Calculated properties

We ran HSE06 (relaxed in HSE06) on a molecule of O₂ occupying an interstice of an amorphous InGaZnO₄ network quenched at 270 kelvin per picosecond (average over sites adjacent to voids) (remark: a learned potential made the glass; not checked against measurements, and a related check on crystals missed) and found that its effective electron–electron correlation energy U is 0.41 eV. When a shorted capacitor of wurtzite Al0.67Sc0.33N (0001) between SrO-ended SrMoO3(001) electrodes (8 cation planes thick, ordered alloy with zigzag chains of the rarer cation, cubic perovskite SrMoO3 strained to fit the film, abrupt single-domain model) is calculated with r2SCAN+rVV10 (remark: not checked against measurements), the mean out-of-plane polar shift between the cation and anion sublattices in the bulk is 0.50 Å. We ran HSE06 on a Zn atom (bonded to 4 O at 1.93 to 2.09 Å; 2.1 Å from the defect's centre; 6.8 Å into the amorphous InGaZnO4 from the interface) at an O vacancy (charge +2; 6.4 Å into the amorphous InGaZnO4 from the interface) in a stack of amorphous Al2O3 on amorphous InGaZnO4 (remark: one small model of the interface; includes a wider rearrangement of the stack; atoms move off their sites; the defect has rebonded away from its first site) and found that its IAO atomic charge of zinc in the electronic ground state is 1.51 e. When Mo on Zr's site in free-standing monolayer 1T-ZrSe2 is calculated with r2SCAN+rVV10 (remark: not checked against measurements), the formation energy when neutral (from bcc Mo and hcp Zr) is 3.89 eV.